Simulation summary

Q: What does PBEsol give for SrCaBiBr in R3m, No. 160?
A: The electron effective mass is 0.14 m_e.